First-principles data

Formula & Symmetry & System & Method & Remark & Result \\
\hline
rhombohedral LiZnIn2 & R-3m, rhombohedral & - & r2SCAN+D4 & - & N(E) within ~0.2 eV of EF 0.349 states/eV per atom \\
tetragonal Nb2Mg & I4/mmm, tetragonal & - & r2SCAN meta-GGA & - & N(E) within ~0.2 eV of EF 1.170 states/eV per atom; mean carrier speed at the Fermi energy 3.118 10⁵ m/s; Voigt–Reuss–Hill shear modulus 40.00 GPa; isotropic Young's modulus in the Voigt–Reuss–Hill (VRH) scheme 104.8 GPa; elastic constant C11 169.8 GPa; elastic constant C12 120.2 GPa \\
trigonal GeHfS2Te2 & P-3m1, trigonal & - & r2SCAN+rVV10 & - & N(E) within ~0.2 eV of EF 0.254 states/eV per atom \\
monoclinic WP4 & C2/c, monoclinic & - & r2SCAN+rVV10 & - & N(E) within ~0.2 eV of EF 0.087 states/eV per atom \\
trigonal VTaCTe2 & P3m1, trigonal & - & HSE06+D3(BJ) & - & N(E) within ~0.2 eV of EF 0.218 states/eV per atom; Voigt–Reuss–Hill shear modulus 79.03 GPa; isotropic Young's modulus in the Voigt–Reuss–Hill (VRH) scheme 185.3 GPa; elastic constant C11 264.7 GPa; elastic constant C12 64.86 GPa; elastic constant C13 29.30 GPa \\
tetragonal Cr5Ir & P4/mmm, tetragonal & - & HLE17 & - & N(E) within ~0.2 eV of EF 0.999 states/eV per atom; spin polarization near the Fermi level 35.66 %; largest atomic spin magnetic moment 3.875 μB \\
rutile iridium dioxide & - & applied [110]–[001] shear of +6.75% & HSE06 hybrid DFT & - & N(E) within ~0.2 eV of EF 0.384 states/eV per atom; elastic strain energy 18.64 meV per atom; shear stress 8.393 GPa \\
V5IrSi2 & P-4m2 & - & DFT-LDA & - & N(E) within ~0.2 eV of EF 0.672 states/eV per atom \\
tetragonal AgFeP & P4/nmm, tetragonal & pressurized to 1.5 GPa & r2SCAN meta-GGA & - & N(E) within ~0.2 eV of EF 0.272 states/eV per atom \\
rhombohedral TaMoS2Te2 & R3m, rhombohedral & - & TASK & - & N(E) within ~0.2 eV of EF 0.490 states/eV per atom \\
Mn4Co3Ni & P4/mmm & - & OFR2 & - & N(E) within ~0.2 eV of EF 0.705 states/eV per atom; spin polarization near the Fermi level 73.05 %; largest atomic spin magnetic moment 3.319 μB \\
rhombohedral Pb2Se3 & R-3c, rhombohedral & - & r2SCAN+rVV10 & doubtful: the cell's symmetry or starting geometry may have kept it from a lower structure & N(E) within ~0.2 eV of EF 0.837 states/eV per atom \\
AuAg4CuSn4 & Pm & - & DFT (PBEsol) & - & N(E) within ~0.2 eV of EF 0.321 states/eV per atom \\
tetragonal niobium(IV) oxide & I41/amd, tetragonal & ε_biax = -3% in the (001) plane & r2SCAN meta-GGA & - & N(E) within ~0.2 eV of EF 0.196 states/eV per atom; elastic strain energy 55.48 meV per atom; mean in-plane stress σ∥ (positive = tensile) -26.73 GPa \\
rhombohedral Mn5CoNi & R3m, rhombohedral & - & SG4 & - & N(E) within ~0.2 eV of EF 1.469 states/eV per atom \\
AuCd-type MoIr & - & - & MS0 & - & N(E) within ~0.2 eV of EF 0.645 states/eV per atom; mean carrier speed at the Fermi energy 5.606 10⁵ m/s \\